First-principles data

PBEsol+D3(BJ) predicts that ordered CsK0.5Rb0.5Te (P-4m2) has a CBM effective mass of 0.31 m₀.

HSE06 gives Y2RuNiZn (Imm2) ((001) plane strained biaxially by -1%) an atomic volume of 18.9 A^3/atom.

HSE06 gives antiperovskite Ca3SnO (Pm-3m) (+2.25% biaxial strain in the (110) plane, other dimensions held) a minimum optical phonon frequency ω_min at the Γ point (imaginary modes negative) of 98.93 cm-1.

PET-OMat-S (machine-learned potential) gives LaCuZn2Al (Imm2) a Voigt–Reuss–Hill shear modulus of 20.08 GPa, an E_Hill of 55.01 GPa, a ν (Hill average) of 0.370, a polycrystalline P-wave velocity of 3.966 km s⁻¹, a transverse elastic wave velocity in the polycrystal of 1.801 km s⁻¹ and a θD from elastic constants of 225.3 K.

r2SCAN+D3(BJ) predicts that CuGaSTe (P-3m1) has a formation energy per atom of -0.15 eV atom⁻¹.

r2SCAN gives AgAuGa4 (P4/mmm) (remark: doubtful: two programs disagree under PBEsol) a c-axis length of 6.201 angstrom.

r2SCAN+rVV10 predicts that Cr2AlB (P63/mmc) (-1.6% uniaxial strain parallel to [11-20]) has an atomic volume of 11.1 A^3/atom.

r2SCAN gives K2NaInI4 (P2/m) (+1.5% uniaxial strain along [010], other dimensions held) a mean distance to the closest neighbouring atom of 3.414 angstrom, a shortest Na–neighbor distance in the first coordination shell of 3.331 angstrom and a longest Na–X distance (X = first-shell neighbor) of 3.388 angstrom.